Calculated properties

## cubic diamond (carbon), tungsten at an interstitial site (W_{i}), growth conditions chosen to minimise the dopant's formation energy, W chemical potential -0.46 eV referenced to the element
r2SCAN with HSE06 band edges results
remark: a lower state may be missing; an unsure finite-size correction; not checked against measurements
formation energy in the +2 charge state with the Fermi level at the valence band maximum: 19.99 eV

## Si2ON2 (Cmc21), interstitial Ti, in the growth that favours it most, with chemical potentials relative to the elements of -1.62 eV for Ti
r2SCAN with HSE06 band edges results
remark: a lower state may be missing; not checked against measurements
formation energy in the +1 charge state with the Fermi level at the valence band maximum: 1.01 eV
formation energy in the 0 charge state with the Fermi level at the valence band maximum: 5.77 eV
formation energy in the -1 charge state with the Fermi level at the valence band maximum: 10.44 eV

## cubic zinc sulfide, arsenic-on-sulfur substitution (AsS), at the chemical-potential limit giving the lowest formation energy, Δμ(As) = -0.22 eV, Δμ(S) = -1.75 eV (elemental references)
r2SCAN with HSE06 band edges results
remark: not checked against measurements
formation energy in the +2 charge state with the Fermi level at the valence band maximum: 0.90 eV
formation energy in the +1 charge state with the Fermi level at the valence band maximum: 0.79 eV
formation energy in the -1 charge state with the Fermi level at the valence band maximum: 2.50 eV
midgap formation energy: 0.81 eV

## 4H-SiC (P63mc), Na on C's site, on the 2b site with 4 Si neighbours at a mean 1.88 Å, in the growth that favours it most, with chemical potentials relative to the elements of -0.14 eV for Na and -0.59 eV for C
r2SCAN with HSE06 band edges results
remark: not converged with the cell's size; an unsure finite-size correction; not checked against measurements
formation energy in the +3 charge state with the Fermi level at the valence band maximum: 4.26 eV

## low quartz (silica), copper at an interstitial site (Cu_{i}), growth conditions chosen to minimise the dopant's formation energy, Cu chemical potential 0 eV referenced to the element
r2SCAN with HSE06 band edges results
remark: a lower state may be missing; not checked against measurements
formation energy in the +1 charge state with the Fermi level at the valence band maximum: -1.67 eV
formation energy in the 0 charge state with the Fermi level at the valence band maximum: 4.66 eV
formation energy in the -1 charge state with the Fermi level at the valence band maximum: 10.49 eV
midgap formation energy: 2.22 eV

## wurtzite ZnO (P63mc), interstitial Cu, in the growth that favours it most, with chemical potentials relative to the elements of 0 eV for Cu
r2SCAN with HSE06 band edges + a hydrogenic model with r2SCAN's band mass results
remark: a lower state may be missing; not checked against measurements
formation energy in the 0 charge state with the Fermi level at the valence band maximum: 3.02 eV

## YAG (YAG) (Ia-3d), tin-on-yttrium substitution (SnY), at the chemical-potential limit giving the lowest formation energy, Δμ(Sn) = 0 eV, Δμ(Y) = -5.87 eV (elemental references)
r2SCAN with HSE06 band edges results
remark: not checked against measurements
formation energy in the +1 charge state with the Fermi level at the valence band maximum: -2.30 eV
formation energy in the 0 charge state with the Fermi level at the valence band maximum: 1.75 eV
formation energy in the -1 charge state with the Fermi level at the valence band maximum: 5.66 eV
midgap formation energy: 0.83 eV

## ferroelectric lithium niobate (R3c), hafnium-on-niobium substitution (HfNb), at the chemical-potential limit giving the lowest formation energy, Δμ(Hf) = -9.21 eV, Δμ(Nb) = -7.72 eV (elemental references)
r2SCAN with HSE06 band edges results
remark: not checked against measurements
formation energy in the +3 charge state with the Fermi level at the valence band maximum: -1.07 eV
formation energy in the +2 charge state with the Fermi level at the valence band maximum: 0.07 eV
formation energy in the +1 charge state with the Fermi level at the valence band maximum: 1.25 eV
formation energy in the -1 charge state with the Fermi level at the valence band maximum: 3.18 eV
midgap formation energy: 0.66 eV